Computed values

[r²SCAN+U+rVV10] CuNiI4 in C2: absolute value of the nuclear quadrupole coupling constant of nickel = 20.9 MHz, highest Ni NQR frequency = 11.2 MHz
[r²SCAN+rVV10] CH₃NH₃InI₃ in Pm, no. 6: absolute value of the nuclear quadrupole coupling constant of indium = 48.0 MHz, highest In NQR frequency = 7.99 MHz, Vzz at the C nucleus = 4.50 ×10²¹ V/m², EFG asymmetry (C) = 0.01
[r²SCAN+U+rVV10] KMnVCl6 in P312: absolute value of the nuclear quadrupole coupling constant of manganese = 6.35 MHz, highest Mn NQR frequency = 1.90 MHz, Vzz at the V nucleus = 7.58 ×10²¹ V/m², EFG asymmetry (V) = 0.00, absolute value of the nuclear quadrupole coupling constant of vanadium = 9.53 MHz, highest V NQR frequency = 2.04 MHz
[r²SCAN] Sc₂Mn₃Ni in P6₃/mmc, no. 194: absolute value of the nuclear quadrupole coupling constant of manganese = 19.9 MHz, highest Mn NQR frequency = 5.86 MHz, Vzz at the Ni nucleus = 2.09 ×10²¹ V/m², EFG asymmetry (Ni) = 0.67, absolute value of the nuclear quadrupole coupling constant of nickel = 8.17 MHz, highest Ni NQR frequency = 4.38 MHz
[r²SCAN+rVV10] ZnSbO₂Br in P2₁/m, no. 11: absolute value of the nuclear quadrupole coupling constant of antimony = 394 MHz, highest Sb NQR frequency = 116 MHz, Vzz at the Br nucleus = 27.3 ×10²¹ V/m², EFG asymmetry (Br) = 0.15, absolute value of the nuclear quadrupole coupling constant of bromine = 204 MHz, highest Br NQR frequency = 102 MHz
[r²SCAN+rVV10] Cu₂Sb₂S₅ in C2/m, no. 12: absolute value of the nuclear quadrupole coupling constant of antimony = 266 MHz, highest Sb NQR frequency = 79.9 MHz
[r²SCAN+rVV10] CsRbSiSeS₂ in C2/m, no. 12: absolute value of the nuclear quadrupole coupling constant of rubidium = 11.1 MHz, highest Rb NQR frequency = 5.56 MHz, Vzz at the Si nucleus = -3.35 ×10²¹ V/m², EFG asymmetry (Si) = 0.80, Vzz at the Se nucleus = 29.8 ×10²¹ V/m², EFG asymmetry (Se) = 0.19
[r²SCAN+rVV10] CaHfCl₆ in P3̄1c, no. 163: absolute value of the nuclear quadrupole coupling constant of hafnium = 2.21 MHz, highest Hf NQR frequency = 0.474 MHz, Vzz at the Cl nucleus = 5.67 ×10²¹ V/m², EFG asymmetry (Cl) = 0.66, absolute value of the nuclear quadrupole coupling constant of chlorine = 11.2 MHz, highest Cl NQR frequency = 5.99 MHz
[r²SCAN] Ta₂NbAu in Cmmm, no. 65: absolute value of the nuclear quadrupole coupling constant of niobium = 25.8 MHz, highest Nb NQR frequency = 4.29 MHz
[r²SCAN] Sr₂Pt₃GaSn₄ in P4̄m2, no. 115: absolute value of the nuclear quadrupole coupling constant of gallium = 27.8 MHz, highest Ga NQR frequency = 13.9 MHz
[r²SCAN] Ba2Mg6AgGa in R-3m: absolute value of the nuclear quadrupole coupling constant of gallium = 1.39 MHz, highest Ga NQR frequency = 0.693 MHz
[r²SCAN] Cs₂RbMgF₅ in Immm, no. 71: absolute value of the nuclear quadrupole coupling constant of rubidium = 21.9 MHz, highest Rb NQR frequency = 11.0 MHz, Vzz at the Mg nucleus = 0.48 ×10²¹ V/m², EFG asymmetry (Mg) = 0.32, absolute value of the nuclear quadrupole coupling constant of magnesium = 2.30 MHz, highest Mg NQR frequency = 0.676 MHz
[r²SCAN+rVV10] C₁₈H₁₇BrO₂S in P1̄, no. 2: absolute value of the nuclear quadrupole coupling constant of bromine = 538 MHz, highest Br NQR frequency = 270 MHz
[r²SCAN] Nb₂SbO₆ in C2/c, no. 15: absolute value of the nuclear quadrupole coupling constant of antimony = 464 MHz, highest Sb NQR frequency = 135 MHz
[r²SCAN] CaCu4Sn2 in I4/mcm: absolute value of the nuclear quadrupole coupling constant of copper = 11.3 MHz, highest Cu NQR frequency = 5.80 MHz, Vzz at the Sn nucleus = -8.44 ×10²¹ V/m², EFG asymmetry (Sn) = 0.56
[r²SCAN] NbAlB₄ in Immm, no. 71: absolute value of the nuclear quadrupole coupling constant of aluminum = 5.12 MHz, highest Al NQR frequency = 1.43 MHz, Vzz at the B nucleus = 0.94 ×10²¹ V/m², EFG asymmetry (B) = 0.38, absolute value of the nuclear quadrupole coupling constant of boron = 0.926 MHz, highest B NQR frequency = 0.474 MHz
[r²SCAN] KFeInH6 in P312: absolute value of the nuclear quadrupole coupling constant of hydrogen = 0.073 MHz, highest H NQR frequency = 0.062 MHz
[r²SCAN] Hf₂V₃Mo in R3̄m, no. 166: absolute value of the nuclear quadrupole coupling constant of vanadium = 2.88 MHz, highest V NQR frequency = 0.615 MHz, Vzz at the Mo nucleus = 16.6 ×10²¹ V/m², EFG asymmetry (Mo) = 0.01, absolute value of the nuclear quadrupole coupling constant of molybdenum = 8.82 MHz, highest Mo NQR frequency = 2.65 MHz
[r²SCAN] Au₁₄GaGe in Amm2, no. 38: absolute value of the nuclear quadrupole coupling constant of germanium = 8.32 MHz, highest Ge NQR frequency = 1.38 MHz
[r²SCAN] Ca₄MgTa₃N₈ in R3̄m, no. 166: absolute value of the nuclear quadrupole coupling constant of tantalum = 1141 MHz, highest Ta NQR frequency = 244 MHz
[r²SCAN+rVV10] Na₂SrZrCl₈ in P2/m, no. 10: absolute value of the nuclear quadrupole coupling constant of strontium = 77.8 MHz, highest Sr NQR frequency = 12.6 MHz, Vzz at the Zr nucleus = -2.22 ×10²¹ V/m², EFG asymmetry (Zr) = 0.14, absolute value of the nuclear quadrupole coupling constant of zirconium = 9.45 MHz, highest Zr NQR frequency = 2.82 MHz
[r²SCAN] LaNiSi in P2₁/c, no. 14: absolute value of the nuclear quadrupole coupling constant of nickel = 15.2 MHz, highest Ni NQR frequency = 8.07 MHz, Vzz at the Si nucleus = -3.36 ×10²¹ V/m², EFG asymmetry (Si) = 0.81
[r²SCAN] Zr2NbSn in P4/mmm: absolute value of the nuclear quadrupole coupling constant of niobium = 56.3 MHz, highest Nb NQR frequency = 9.39 MHz, Vzz at the Sn nucleus = -5.57 ×10²¹ V/m², EFG asymmetry (Sn) = 0.00
[r²SCAN+rVV10] LaZrSe₃ in C2/m, no. 12: absolute value of the nuclear quadrupole coupling constant of zirconium = 17.0 MHz, highest Zr NQR frequency = 5.07 MHz
[r²SCAN] Pt₂GaCrO₈ in Cmmm, no. 65: absolute value of the nuclear quadrupole coupling constant of chromium = 24.1 MHz, highest Cr NQR frequency = 13.1 MHz
[r²SCAN] CaPtAl₂Si in I4mm, no. 107: absolute value of the nuclear quadrupole coupling constant of aluminum = 7.32 MHz, highest Al NQR frequency = 2.19 MHz, Vzz at the Si nucleus = -1.31 ×10²¹ V/m², EFG asymmetry (Si) = 0.00
[r²SCAN] MgTa₂B₆ in P6/mmm, no. 191: absolute value of the nuclear quadrupole coupling constant of tantalum = 875 MHz, highest Ta NQR frequency = 188 MHz, Vzz at the B nucleus = 0.32 ×10²¹ V/m², EFG asymmetry (B) = 0.17, absolute value of the nuclear quadrupole coupling constant of boron = 0.313 MHz, highest B NQR frequency = 0.157 MHz
[r²SCAN] Pd₇CuSb₂ in I4/mmm, no. 139: absolute value of the nuclear quadrupole coupling constant of antimony = 112 MHz, highest Sb NQR frequency = 33.6 MHz
[r²SCAN] La₂VIr₄Si₃ in P4̄m2, no. 115: absolute value of the nuclear quadrupole coupling constant of vanadium = 1.15 MHz, highest V NQR frequency = 0.239 MHz
[r²SCAN] Ba₄BiSbO₈ in Cmmm, no. 65: absolute value of the nuclear quadrupole coupling constant of antimony = 9.62 MHz, highest Sb NQR frequency = 2.73 MHz
[r²SCAN] Cu₂HfIn in P6₃/mmc, no. 194: absolute value of the nuclear quadrupole coupling constant of hafnium = 475 MHz, highest Hf NQR frequency = 102 MHz, Vzz at the In nucleus = 13.3 ×10²¹ V/m², EFG asymmetry (In) = 0.00, absolute value of the nuclear quadrupole coupling constant of indium = 248 MHz, highest In NQR frequency = 41.4 MHz
[r²SCAN] Ca₂PdAl₇ in P4̄m2, no. 115: absolute value of the nuclear quadrupole coupling constant of palladium = 50.9 MHz, highest Pd NQR frequency = 15.3 MHz